First-principles data

Compound, Space group, System, Theory, Result
YGa2, P6/mmm, partner: Al(001), r²SCAN+rVV10, work of adhesion to Al(001) (r2SCAN+rVV10) 2.03 J m⁻²
La3S4Br, Pnma, partner: Al(001), r²SCAN+rVV10, "work of adhesion to Al(001) (r2SCAN+rVV10) 0.60 J m⁻²; ratio of work of adhesion to work of cohesion for the interface with Al(001) (DFT, r2SCAN+rVV10) 0.24; interfacial energy γ with the aluminum (001) surface calculated using r2SCAN+rVV10 1.25 J m⁻²"
Zr₂CuAl₈, P4/mmm, partner: Al(001), r²SCAN+rVV10, work of adhesion to Al(001) (r2SCAN+rVV10) 3.06 J m⁻²
ZrH3, Pm-3n, partner: Al(001), r²SCAN+rVV10, work of adhesion to Al(001) (r2SCAN+rVV10) 1.63 J m⁻²